{"formula": "Hf₄C₃", "sg": "R3̄m", "xc": "r2SCAN meta-GGA", "reflectance (450 nm) [%]": 45, "reflectance (550 nm) [%]": 44, "reflectance (633 nm) [%]": 44, "reflectance (650 nm) [%]": 44}
{"formula": "IrPtAg", "sg": "P4/nmm", "xc": "r2SCAN meta-GGA", "reflectance (450 nm) [%]": 70, "reflectance (550 nm) [%]": 75, "reflectance (633 nm) [%]": 77, "reflectance (650 nm) [%]": 76}
{"formula": "ZnGa4Al", "sg": "C2/c", "xc": "r2SCAN meta-GGA", "reflectance (450 nm) [%]": 88, "reflectance (550 nm) [%]": 88, "reflectance (633 nm) [%]": 88, "reflectance (650 nm) [%]": 88}
{"formula": "Cu₈Ga", "sg": "I4/mmm", "xc": "r2SCAN meta-GGA", "reflectance (450 nm) [%]": 55, "reflectance (550 nm) [%]": 67, "reflectance (633 nm) [%]": 84, "reflectance (650 nm) [%]": 86}
{"formula": "Nb2VAlB8", "sg": "P6/mmm", "xc": "r2SCAN meta-GGA", "reflectance (450 nm) [%]": 48, "reflectance (550 nm) [%]": 53, "reflectance (633 nm) [%]": 52, "reflectance (650 nm) [%]": 53}
{"formula": "BaMgNiGa2", "sg": "P4/mmm", "xc": "r2SCAN meta-GGA", "reflectance (450 nm) [%]": 55, "reflectance (550 nm) [%]": 58, "reflectance (633 nm) [%]": 55, "reflectance (650 nm) [%]": 54}
{"formula": "Ba₂Pd₂Zn₃", "sg": "C2/m", "xc": "r2SCAN meta-GGA", "reflectance (450 nm) [%]": 45, "reflectance (550 nm) [%]": 54, "reflectance (633 nm) [%]": 59, "reflectance (650 nm) [%]": 60}
{"formula": "Y₂ScAlN", "sg": "P4/mmm", "xc": "r2SCAN meta-GGA", "reflectance (450 nm) [%]": 52, "reflectance (550 nm) [%]": 55, "reflectance (633 nm) [%]": 53, "reflectance (650 nm) [%]": 51}
{"formula": "CaLaSb₄", "sg": "Cmmm", "xc": "r²SCAN+rVV10", "reflectance (450 nm) [%]": 48, "reflectance (550 nm) [%]": 58, "reflectance (633 nm) [%]": 61, "reflectance (650 nm) [%]": 62}
{"formula": "FeCo₂Al₃", "sg": "P4/mmm", "xc": "r2SCAN meta-GGA", "reflectance (450 nm) [%]": 44, "reflectance (550 nm) [%]": 51, "reflectance (633 nm) [%]": 51, "reflectance (650 nm) [%]": 50}
{"formula": "ordered NiGa₀.₈Al₀.₂", "sg": "P4/mmm", "xc": "r2SCAN meta-GGA", "reflectance (450 nm) [%]": 44, "reflectance (550 nm) [%]": 43, "reflectance (633 nm) [%]": 36, "reflectance (650 nm) [%]": 36}
{"formula": "AgAu₅", "sg": "P4/mmm", "xc": "r2SCAN meta-GGA", "reflectance (450 nm) [%]": 40, "reflectance (550 nm) [%]": 62, "reflectance (633 nm) [%]": 94, "reflectance (650 nm) [%]": 94}
{"formula": "Ca₃LaPd₈", "sg": "R3m", "xc": "r2SCAN meta-GGA", "reflectance (450 nm) [%]": 47, "reflectance (550 nm) [%]": 53, "reflectance (633 nm) [%]": 61, "reflectance (650 nm) [%]": 61}
{"formula": "YZrZn₁₇", "sg": "R3m", "xc": "r2SCAN meta-GGA", "reflectance (450 nm) [%]": 61, "reflectance (550 nm) [%]": 57, "reflectance (633 nm) [%]": 57, "reflectance (650 nm) [%]": 58}
{"formula": "Sr₂RhGa", "sg": "R3m", "xc": "r²SCAN+rVV10", "reflectance (450 nm) [%]": 50, "reflectance (550 nm) [%]": 51, "reflectance (633 nm) [%]": 49, "reflectance (650 nm) [%]": 49}
{"formula": "CoNi", "sg": "Pmmn", "xc": "r2SCAN meta-GGA", "reflectance (450 nm) [%]": 68, "reflectance (550 nm) [%]": 70, "reflectance (633 nm) [%]": 69, "reflectance (650 nm) [%]": 69}
{"formula": "Ag₁₂Zn₃In", "sg": "P4/mmm", "xc": "r2SCAN meta-GGA", "reflectance (450 nm) [%]": 78, "reflectance (550 nm) [%]": 83, "reflectance (633 nm) [%]": 84, "reflectance (650 nm) [%]": 85}
{"formula": "Ag₉In₂Ga", "sg": "P4/mmm", "xc": "r2SCAN meta-GGA", "reflectance (450 nm) [%]": 68, "reflectance (550 nm) [%]": 87, "reflectance (633 nm) [%]": 88, "reflectance (650 nm) [%]": 88}
{"formula": "HfAgIn2", "sg": "P4/mmm", "xc": "r2SCAN meta-GGA", "reflectance (450 nm) [%]": 54, "reflectance (550 nm) [%]": 57, "reflectance (633 nm) [%]": 54, "reflectance (650 nm) [%]": 53}
{"formula": "Ag₃Zn₆Ga₂", "sg": "C2/m", "xc": "r2SCAN meta-GGA", "reflectance (450 nm) [%]": 82, "reflectance (550 nm) [%]": 81, "reflectance (633 nm) [%]": 81, "reflectance (650 nm) [%]": 81}
{"formula": "Sc₅AuGa₄", "sg": "P4/mmm", "xc": "r2SCAN meta-GGA", "reflectance (450 nm) [%]": 53, "reflectance (550 nm) [%]": 56, "reflectance (633 nm) [%]": 57, "reflectance (650 nm) [%]": 57}
{"formula": "Hf₂ZrIr₃", "sg": "Cmmm", "xc": "r2SCAN meta-GGA", "reflectance (450 nm) [%]": 41, "reflectance (550 nm) [%]": 47, "reflectance (633 nm) [%]": 57, "reflectance (650 nm) [%]": 59}
{"formula": "MgFe₃Rh₄", "sg": "Pmmm", "xc": "r2SCAN meta-GGA", "reflectance (450 nm) [%]": 61, "reflectance (550 nm) [%]": 60, "reflectance (633 nm) [%]": 59, "reflectance (650 nm) [%]": 58}
{"formula": "FeNiRh", "sg": "Imm2", "xc": "r2SCAN meta-GGA", "reflectance (450 nm) [%]": 61, "reflectance (550 nm) [%]": 61, "reflectance (633 nm) [%]": 63, "reflectance (650 nm) [%]": 64}
{"formula": "BaAg₂Ga₆", "sg": "Immm", "xc": "r2SCAN meta-GGA", "reflectance (450 nm) [%]": 60, "reflectance (550 nm) [%]": 61, "reflectance (633 nm) [%]": 60, "reflectance (650 nm) [%]": 60}
{"formula": "Y₄Pd₃Ga₁₆", "sg": "P4/mmm", "xc": "r2SCAN meta-GGA", "reflectance (450 nm) [%]": 63, "reflectance (550 nm) [%]": 63, "reflectance (633 nm) [%]": 64, "reflectance (650 nm) [%]": 64}
{"formula": "Mg₄Au₅Ge", "sg": "P4/mmm", "xc": "r2SCAN meta-GGA", "reflectance (450 nm) [%]": 80, "reflectance (550 nm) [%]": 79, "reflectance (633 nm) [%]": 80, "reflectance (650 nm) [%]": 80}
{"formula": "LaNiPdSb₂", "sg": "P4/nmm", "xc": "r2SCAN meta-GGA", "reflectance (450 nm) [%]": 45, "reflectance (550 nm) [%]": 46, "reflectance (633 nm) [%]": 49, "reflectance (650 nm) [%]": 50}
{"formula": "CoGa₂Al₆", "sg": "Immm", "xc": "r2SCAN meta-GGA", "reflectance (450 nm) [%]": 66, "reflectance (550 nm) [%]": 56, "reflectance (633 nm) [%]": 51, "reflectance (650 nm) [%]": 50}
{"formula": "TlTe", "sg": "I4/mcm", "xc": "r²SCAN+rVV10", "reflectance (450 nm) [%]": 51, "reflectance (550 nm) [%]": 48, "reflectance (633 nm) [%]": 48, "reflectance (650 nm) [%]": 48}
{"formula": "YPd₄Ga₆", "sg": "P6̄m2", "xc": "r2SCAN meta-GGA", "reflectance (450 nm) [%]": 56, "reflectance (550 nm) [%]": 67, "reflectance (633 nm) [%]": 69, "reflectance (650 nm) [%]": 70}
{"formula": "ZrZnIn", "sg": "P6₃/mmc", "xc": "r2SCAN meta-GGA", "reflectance (450 nm) [%]": 43, "reflectance (550 nm) [%]": 45, "reflectance (633 nm) [%]": 48, "reflectance (650 nm) [%]": 49}